Computed values

Formula  Space group  Theory  Remark  E_f [eV atom⁻¹]  expt.
TaMoN  #119  GGA-PBE  doubtful: it includes the strain energy of another functional's geometry  -0.62  -
Fe3MnPtNi  P3m1  MACE-MPA-0 (machine-learned potential)  -  -0.03  -
Y2ScInN4  I-4m2  PET-MAD-S 1.6 (machine-learned potential)  -  -1.51  -
CuOsCa2O6  #225  MACE-MPA-0 (machine-learned potential)  -  -1.77  -
WMoSi4  Cmmm  PET-OMat-S (machine-learned potential)  -  -0.41  -
VPtS4  #10  PBE+D3(BJ)  -  -0.60  -
NiFe  R-3m  GGA-PBEsol  -  0.01  -
Ga6Se7  #11  GGA-PBE  -  -0.43  -
La4VAl15  #166  GGA-PBE  -  -0.21  -
TaNb5P6  #174  MACE-MPA-0 (machine-learned potential)  -  -0.42  -
corundum V2O3  -  LDA  -  -2.64  formation enthalpy = -1210 kJ/mol (298 K)
Mo2GeSi3  Amm2  GGA-PBE  -  -0.40  -
ZrSi7C4Ge4  #156  PET-OMAD-S (machine-learned potential)  -  0.19  -
CuAlF4  #65  PBE+D3(BJ)  -  -2.49  -
MgHfZr2  #25  GGA-PBEsol  -  0.09  -
CSi3O8  #12  LDA  doubtful: it includes the strain energy of another functional's geometry  -2.25  -
MgFe2F8  #97  PBE+U  -  -2.76  -
InGaAl2O6  #8  PBEsol+D3(BJ)  doubtful: it includes the strain energy of another functional's geometry  -2.37  -
TaCu5  #167  LDA  -  0.15  -
InGa3Se4  #156  revPBE+D3(BJ)  -  -0.55  -
Ga3AsSb2  I-4m2  GGA-PBEsol  -  -0.17  -
TiNbCN  #123  rev-vdW-DF2  -  -1.19  -
In2GeSiO7  #8  PBE+D3  doubtful: it includes the strain energy of another functional's geometry  -1.99  -
SmAuSn  #186  MACE-MPA-0 (machine-learned potential)  -  -0.85  -
CoNi2Fe3  #156  vdW-DF-C09  doubtful: it includes the strain energy of another functional's geometry  0.01  -
Cs4Cr2S5  #8  r²SCAN  doubtful: it includes the strain energy of another functional's geometry  -1.09  -
SnPbSi6  P-42m  rev-vdW-DF2  -  0.24  -
Cd2SnGeAs4  #39  LDA  -  -0.04  -
LaMnAg2  #123  LDA  doubtful: it includes the strain energy of another functional's geometry  0.20  -
InGaBi2  #166  LAK  doubtful: it includes the strain energy of another functional's geometry  0.21  -
LuTaS2Se2  #6  LDA  doubtful: it includes the strain energy of another functional's geometry  -1.27  -
Pb2SnS4  #40  GGA-PBEsol  doubtful: it includes the strain energy of another functional's geometry  -0.44  -